Calculated properties

| crystal | case | method | remark | result |
|---|---|---|---|---|
| intralayer Te interstitial in free-standing monolayer 2H-WTe2 | - | dielectric-dependent range-separated hybrid r2SCAN | the defect holds the carrier little better than the perfect sheet does; an unsure charge correction; such values missed their lab check | transition level above valence band (-1/-2) 2.05 eV; transition level below conduction band (-1/-2) -0.15 eV; transition level relative to the vacuum level (-1/-2) -3.15 eV |
| a-InGaZnO (In:Ga:Zn = 3:1:1) | O atom (bonded to 2 In, 1 Ga and 1 Zn; 3.29 Å from the defect) at an O vacancy (charge 0; the missing O was bonded to 2 In and 1 Zn; nearest metals In at 1.7 Å, Zn at 1.8 Å, In at 1.9 Å, In at 3.3 Å and Zn at 3.3 Å) | LAK on r2SCAN geometries | such values missed their lab check; a learned potential made the glass; it may ionize in a larger cell; includes a lasting rearrangement of the glass | quadrupole coupling C_Q of ¹⁷O -2.37 MHz |
| fcc Ir Σ9 (221)[1-10] symmetrical tilt grain boundary containing P | interstitial, 4.51 solute atoms per nm² | LAK + Landauer transport | the same calculation in r2SCAN missed its lab check on pure metals' clean boundaries; may not be converged | specific resistance added to the clean boundary's 0.061 fΩ m²; specific resistance 0.735 fΩ m²; mean electron reflection probability 58.6 %; Landauer conductance per area 0.7971 ×10¹⁵ S/m² |
| the reaction SiN(CH3)2* + H* → HN(CH3)2* + Si* on Si-terminated PtSi(011) (axes b < a < c) | - | rev-vdW-DF2 | this method missed its lab check; the saddle is only one stage's, and another may be higher; DFT didn't follow the whole path | activation barrier from the separately adsorbed reactants 1.57 eV |
| a-InGaZnO (In:Ga:Zn = 2:1:1) | O atom (bonded to 2 In and 1 Zn; to 2 In, 1 Ga and 1 Zn without the defect; 2.85 Å from the defect) at an O vacancy (charge +2; the missing O was bonded to 4 In; nearest metals In at 2.1 Å, In at 2.5 Å, In at 2.6 Å, In at 2.7 Å and Zn at 3.6 Å) | r2SCAN | not checked against measurements; a learned potential made the glass; without the cell's charged background, about 0.2 eV higher per unit of positive charge; with the core hole its sign may differ | initial-state O 1s binding-energy shift (relative to its element's mean in the defect-free film) -0.20 eV; initial-state O 1s binding-energy shift (relative to the same atom without the defect) 0.08 eV |
| a Si vacancy near the interface of SiO2 on 4H-SiC(11-20) | 6.8 Å into the 4H-SiC from interface 2, at a site bonded to 4 C | HSE06 | one site in one model; shallow levels aren't counted; the defect moves or rebonds away from this site | stable charge with the Fermi level at the VBM of 4H-SiC 2 e; stable charge with the Fermi level at the CBM of 4H-SiC -3 e |
| amorphous In-Ga-Zn oxide (In:Ga:Zn = 4:1:1) | H atom (of a hydroxyl; nearest O at 0.977 and 2.25 Å; its O has In at 2.17 Å (which has 5 O), In at 2.24 Å (6 O), In at 2.33 Å (6 O)) at interstitial H (charge +1; as a hydroxyl; nearest metals In at 2.5 Å, In at 2.6 Å, In at 2.8 Å, Ga at 3.1 Å and In at 3.1 Å) | r2SCAN | such values missed their lab check, which had only other elements; a learned potential made the glass | quadrupole coupling C_Q of ²H 0.265 MHz; field-gradient asymmetry η 0.04 |
| gas-phase dissociation WCl5(OiPr) → WCl4(OiPr) + Cl | - | ωB97M-V//ωB97X-D3(BJ) | not checked against measurements; far from the other functionals | bond dissociation energy at 0 K 2.06 eV |